{"formula": "Sc2RuSn", "case": "film, in (110) orientation,, thickness t ≈ 9 Å (ordered-cell indices)", "xc": "HSE06", "density of states within about 0.2 eV of the Fermi level [states/eV per atom]": 0.543}
{"formula": "PtNi3Si4", "sg": "P21/m", "case": "(001) surface, 11.3 Å film", "xc": "LDA", "density of states within about 0.2 eV of the Fermi level [states/eV per atom]": 0.339}
{"formula": "MnCo4(110) slab", "sg": "I4/m, tetragonal", "case": "3.9 Å thick layer", "xc": "r2SCAN+rVV10", "density of states within about 0.2 eV of the Fermi level [states/eV per atom]": 0.675, "spin polarisation near the Fermi level [%]": -65.06, "largest spin moment on one atom [μB]": 3.549}
{"formula": "MgLaPd2Al(100) slab", "sg": "P4/nmm, tetragonal", "case": "12.8 Å thick layer", "xc": "r2SCAN+rVV10", "density of states within about 0.2 eV of the Fermi level [states/eV per atom]": 0.619}